orthorhombic Li7SbTe2 (space group Imm2) / r²SCAN / magnetic moment 0.0 μB per atom
monoclinic Y2CoTi2N5 (space group C2/c) / r²SCAN / magnetic moment 0.0 μB per atom
monoclinic Cr4SeS5 (space group C2) / r²SCAN+rVV10 (remark: the magnetic order is undecided) / magnetic moment 0.6 μB per atom
Co3C2 (space group P-3m1) / r²SCAN (remark: the magnetic order is undecided) / magnetic moment 0.0 μB per atom